Compound  Case  Functional  Energy relative to the unstrained structure [meV/atom]  Mean in-plane normal stress in the tension-positive convention [GPa]
stannite SnCdAg2Se4  +3% (110) biaxial strain  r2SCAN  11.43  2.182